Q: What does r2SCAN give for a (11-20)-oriented surface of GaAlNP (P3m1) (7.0 Å thick) (remark: doubtful: it includes the strain energy of another functional's geometry)?
A: The surface formation energy is 0.51 J m-2.

Task: estimate the PBEsol+D3(BJ) result for a (010)-oriented surface of SnSi2N4 (P2_1/m) (4.6 Å thick) (remark: doubtful: it includes the strain energy of another functional's geometry).
Answer: surface formation energy 2.59 J m-2

Task: estimate the PBE result for the (11-20) surface of Nb2CN (P3m1) (9.8 Å film) (remark: doubtful: it includes the strain energy of another functional's geometry).
Answer: surface formation energy 1.46 J m-2

Q: What does r2SCAN give for a (11-20)-oriented surface of TiCrC2 (R-3m) (5.9 Å thick) (remark: doubtful: it includes the strain energy of another functional's geometry)?
A: The surface formation energy is 2.94 J m-2.

Task: estimate the PET-OMAD-S (machine-learned potential) result for a (110)-oriented surface of TiGeSi (F222) (6.3 Å thick).
Answer: surface formation energy 1.83 J m-2

Task: estimate the SevenNet-0+D3(BJ) (machine-learned potential) result for a (100)-oriented surface of TiSiO4 (Cmmm) (9.4 Å thick).
Answer: surface formation energy 1.17 J m-2

Task: estimate the SCAN result for a (100)-oriented surface of Ga2Al3Sb5 (Imm2) (6.5 Å thick) (remark: doubtful: it includes the strain energy of another functional's geometry).
Answer: surface formation energy 0.68 J m-2

Q: What does PBE give for a (11-20)-oriented surface of InGaN2 (R3m) (8.5 Å thick)?
A: The surface formation energy is 1.24 J m-2.

Q: What does PBEsol give for a (111)-oriented surface of IrAl3 (Pm-3m) (11.1 Å thick) (remark: doubtful: the k-mesh, or the interpolation on it, may be too coarse)?
A: The surface formation energy is 1.07 J m-2.

Task: estimate the PBE result for the (11-20) surface of Ge3Si3C2 (P3m1) (6.7 Å film) (remark: doubtful: it includes the strain energy of another functional's geometry).
Answer: surface formation energy 0.45 J m-2

Task: estimate the revPBE result for a (110)-oriented surface of Zr2PdZn (P4/mmm) (9.5 Å thick) (remark: doubtful: it includes the strain energy of another functional's geometry).
Answer: surface formation energy 1.40 J m-2

Task: estimate the PBEsol result for a (11-20)-oriented surface of ScAlN2 (P3m1) (8.3 Å thick).
Answer: surface formation energy 1.56 J m-2

Q: What does PBEsol give for a (110)-oriented surface of SnIrO4 (I4_1md) (6.9 Å thick)?
A: The surface formation energy is 1.59 J m-2.

Task: estimate the PET-OMAD-S (machine-learned potential) result for a (010)-oriented surface of TaNbO5 (P2_1/m) (5.7 Å thick).
Answer: surface formation energy 0.72 J m-2

Q: What does MACE-MPA-0 (machine-learned potential) give for the (100) surface of rammelsbergite (NiAs2) (Pnnm) (7.1 Å film)?
A: The surface formation energy is 1.16 J m-2.

Task: estimate the r2SCAN result for a (10-10)-oriented surface of Zr2CAl MAX phase (14.2 Å thick).
Answer: surface formation energy 2.30 J m-2